Computed values

When Rh2K2Se3S (space group Cm, #8) is calculated with PET-OMat-S (machine-learned potential), the bulk modulus B_0 is 53 GPa.

We ran r2SCAN on ZnCuLuAs2(11-20) (space group P3m1, #156) (4.0 Å slab) and found that its calculated energy gap is 1.41 eV.

We ran HSE06 on Ni8Nb (space group I4/mmm, #139) and found that its total magnetic moment per atom is 0.42 μ_B/atom.

When Au4GaSnSb2 (space group I4/mmm) is calculated with LDA (remark: doubtful: it includes the strain energy of another functional's geometry), the formation enthalpy is 0.04 eV atom⁻¹.

We ran N12 on the (010) surface of ScPb2BiO6 (space group P21/c) (11.7 Å film) and found that its ionization potential is 5.72 eV.

When Cu4Ag3(100) (space group I4/mmm, #139) (4.2 Å slab) is calculated with HSE12s (remark: doubtful: it includes the strain energy of another functional's geometry), the surface energy γ is 1.06 J/m2.

We ran r2SCAN on PtPd3P (space group C2/m) and found that its average bond length from P to its 8 closest atoms is 2.407 Å.

We ran WC on a neutral titanium-site vacancy (v_Ti) in V2Ti (space group Fd-3m, #227) (supercell of 24 atoms, under titanium-rich conditions) (remark: doubtful: it includes the strain energy of another functional's geometry) and found that its formation energy is 3.19 eV.

When a two-dimensional structure of RhAg2Cl6 (space group R-3, #148) (2 monolayers) is calculated with rVV10, the DOS within ~0.2 eV of E_F is 1.236 states/eV per atom.

We ran r2SCAN on Ti3Nb3Ge4 (space group Amm2) and found that its DOS within ~0.4 eV of E_F is 0.404 states/eV per atom.

We ran r2SCAN+SOC on a neutral lanthanum-site vacancy (V_La) in AlPd4La (space group Cmmm, #65) (36-atom supercell, elemental reference states) (remark: doubtful: it includes the strain energy of another functional's geometry) and found that its formation energy is 4.77 eV.

When a neutral Ru-on-Al antisite (site 1 of 2) in Ti5Ru8Al3 (space group P2/m) (32-atom cell, from the pure elements) is calculated with r2SCAN+SOC (remark: doubtful: it includes the strain energy of another functional's geometry), the formation energy is 2.51 eV.

When neutral yttrium on the copper site (Y_Cu) in ZnCuNiY (space group R3m, #160) (32-atom simulation cell) is calculated with r2SCAN, the DOS within ~0.4 eV of E_F is 0.600 states/eV per atom.

When IrB3(11-20) (space group P-6m2, #187) (5.8 Å slab) is calculated with r2SCAN, the surface energy γ is 1.95 J/m2.

When a two-dimensional structure of SnHfS4 (space group P2_1/m, #11) (1-layer slab) is calculated with r2SCAN+D3(BJ), the formation enthalpy is -1.14 eV atom⁻¹.

When a neutral tantalum-site vacancy (V_Ta) (next to 4 Mo and 4 Ta) in Mo2WTa2 (space group Fmm2, #42) (35-atom supercell, elemental reference states) is calculated with HSE06 (remark: doubtful: it includes the strain energy of another functional's geometry), the formation energy is 4.26 eV.